With r2SCAN, we obtain for cubic praseodymium orthoaluminate a Fröhlich coupling constant α for electrons of 1.88, an e⁻ polaron binding energy of 128 meV, an electron polaron effective mass of 0.59 m_0, a hole polaron coupling constant (Froehlich alpha) of 3.04, an E<sub>b</sub> (hole polaron) of 210 meV and a hole polaron effective mass of 2.9 m_0.
With r2SCAN, we obtain for chopinite magnesium orthophosphate (P2<sub>1</sub>/c, #14) a Fröhlich coupling constant α for electrons of 2.07, an e⁻ polaron binding energy of 172 meV, an electron polaron effective mass of 0.71 m_0, a hole polaron coupling constant (Froehlich alpha) of 8.97 and a mean longitudinal optical phonon energy of 81 meV.
With r2SCAN+rVV10 and r2SCAN, we obtain for rubidium cadmium tribromide (RbCdBr<sub>3</sub>) (Pnma, #62) a Fröhlich coupling constant α for electrons of 2.55, an e⁻ polaron binding energy of 46 meV, an electron polaron effective mass of 0.57 m_0 and a mean longitudinal optical phonon energy of 17 meV.
With r2SCAN, we obtain for AuScGe (F-43m, #216) a Fröhlich coupling constant α for electrons of 0.059, an e⁻ polaron binding energy of 1.6 meV, an electron polaron effective mass of 0.66 m_0, a hole polaron coupling constant (Froehlich alpha) of 0.048, an E<sub>b</sub> (hole polaron) of 1.3 meV and a hole polaron effective mass of 0.49 m_0.
With r2SCAN, we obtain for LaCaNS (R3m, #160) a Fröhlich coupling constant α for electrons of 1.57, an e⁻ polaron binding energy of 85 meV, an electron polaron effective mass of 0.89 m_0 and a mean longitudinal optical phonon energy of 53 meV.
Calculations on delafossite CuInO2 (R-3m) with r2SCAN yield a Fröhlich coupling constant α for electrons of 0.853, an e⁻ polaron binding energy of 52 meV, an electron polaron effective mass of 0.59 m_0, a hole polaron coupling constant (Froehlich alpha) of 2.38, an E<sub>b</sub> (hole polaron) of 151 meV and a hole polaron effective mass of 5.2 m_0.
With r2SCAN, we obtain for hafnium(IV) selenite (Hf(SeO<sub>3</sub>)<sub>2</sub>) (P2<sub>1</sub>/c, #14) a Fröhlich coupling constant α for electrons of 3.91, an e⁻ polaron binding energy of 214 meV, an electron polaron effective mass of 2.8 m_0, a hole polaron coupling constant (Froehlich alpha) of 5.79 and a mean longitudinal optical phonon energy of 52 meV.
Calculations on Mg<sub>7</sub>Ba<sub>2</sub>F<sub>18</sub> (P-1, #2) with r2SCAN yield a Fröhlich coupling constant α for electrons of 4.31, an e⁻ polaron binding energy of 217 meV, an electron polaron effective mass of 1.5 m_0 and a mean longitudinal optical phonon energy of 47 meV.
Calculations on Bi<sub>3</sub>Mg<sub>3</sub>La (R-3, #148) with r2SCAN+rVV10 and r2SCAN yield a Fröhlich coupling constant α for electrons of 0.652, an e⁻ polaron binding energy of 13 meV, a hole polaron coupling constant (Froehlich alpha) of 0.572, an E<sub>b</sub> (hole polaron) of 11 meV, a hole polaron effective mass of 0.44 m_0 and a mean longitudinal optical phonon energy of 20 meV.
Calculations on InSb<sub>3</sub>S<sub>6</sub> (P2<sub>1</sub>/m, #11) with r2SCAN+rVV10 and r2SCAN yield a Fröhlich coupling constant α for electrons of 2.25, an e⁻ polaron binding energy of 53 meV, an electron polaron effective mass of 1.2 m_0, a hole polaron coupling constant (Froehlich alpha) of 2.08, an E<sub>b</sub> (hole polaron) of 50 meV and a hole polaron effective mass of 1.2 m_0.
Calculations on VZn<sub>2</sub>N<sub>3</sub> (Cmc2<sub>1</sub>, #36) with r2SCAN yield a Fröhlich coupling constant α for electrons of 0.775, an e⁻ polaron binding energy of 61 meV, an electron polaron effective mass of 0.96 m_0, a hole polaron coupling constant (Froehlich alpha) of 0.957, an E<sub>b</sub> (hole polaron) of 75 meV and a hole polaron effective mass of 1.4 m_0.
Calculations on sulfur(VI) oxide (SO<sub>3</sub>) (P2<sub>1</sub>/c, #14) with r2SCAN+rVV10 and r2SCAN yield a Fröhlich coupling constant α for electrons of 2.22, an e⁻ polaron binding energy of 181 meV, an electron polaron effective mass of 1.2 m_0, a hole polaron coupling constant (Froehlich alpha) of 5.34, an E<sub>b</sub> (hole polaron) of 460 meV and a mean longitudinal optical phonon energy of 79 meV.